cubic FeCo2Be (space group #225); OFR2; magnetic moment: 1.12 Bohr magnetons per atom
orthorhombic NbSe5 (space group #63); r2SCAN, for the best-conducting or the mean polarisation (remark: above a zero of ε1 at 2.07 eV that is too damped to count); energy of the first plasmon for the polarisation of highest conductivity or averaged over polarisations: 7.55 eV
tetragonal TiPt4Zn2Al (space group #123); PBEsol; magnetic moment: 0.00 Bohr magnetons per atom
calcite lutetium orthoborate; r2SCAN, of the electrons alone, at long wavelengths; birefringence Δn: 0.079; optical index n: 1.806
monoclinic Ta3SeS8 (space group #11); r2SCAN, from the optical spectrum; Drude plasma energy ħω_p: 2.17 eV
cubic DyRhZn2(311) slab (space group #225), a different cut; PBEsol (remark: perhaps lowered by a distortion); E_surf: 1.19 J/m²
Cs2TlP7 (space group Cc), (110) surface; r2SCAN+rVV10 (remark: perhaps lowered by a distortion); E_surf: 0.31 J/m²
rhombohedral Li5SrMgBi2Sb (space group #160); r2SCAN+rVV10; magnetic moment: 0.00 Bohr magnetons per atom
cubic LiTl2MoF6 (space group #225); r2SCAN+U; E_form: -2.57 eV per atom
orthorhombic lanthanum orthoferrite; a symmetry test for polarity (on r2SCAN+U's structure); intrinsic coercive field: 0 MV/cm
tetragonal LiSiC2 (space group #119); r2SCAN; bulk modulus B: 82 GPa
cubic Ba2CuTaO6 (space group #225), temperature: 300; r2SCAN+U (remark: without scattering by spins); r2SCAN+U Boltzmann-transport lattice thermal conductivity κ_l along the highest-κ direction at 300 K: 7.30 W/m-K; average lattice thermal conductivity of the isotopically pure crystal at 300 K (BTE, r2SCAN+U): 7.34 W/m-K; lattice thermal conductivity along the a axis at 300 K from the Boltzmann transport equation with r2SCAN+U: 7.30 W/m-K; b-axis κ_L at 300 K from the phonon BTE with r2SCAN+U: 7.30 W/m-K; κ_ph ∥ c (300 K, BTE, r2SCAN with Hubbard U): 7.30 W/m-K